Within r2SCAN+U, CeVF6 in #12 (remark: the magnetic order is undecided) is found to have a magnetic moment of 0.38 μB/atom.